Computed values

crystal; theory; remark; E_HOMO − E_VBM,bulk [eV]; lowest unoccupied level minus the bulk CBM [eV]
Σ11 (113)[1-10] symmetric tilt grain boundary in diamond-cubic Si; r2SCAN meta-GGA; from thin grains and few k-points, so it can be tenths of an eV off; -0.08; 0.12
Σ11 (77-1)/(-5-57)[1-10] asymmetric tilt grain boundary in rock-salt MgO; DFT (PBEsol); "from thin grains and few k-points, so it can be tenths of an eV off; the two grains' band edges are offset, which narrows the gap"; 0.79; -1.10
(011) twin grain boundary in monoclinic HfO₂; r2SCAN meta-GGA; "from thin grains and few k-points, so it can be tenths of an eV off; the two grains' band edges are offset, which narrows the gap; may depend on the cell's size"; 0.05; 0.21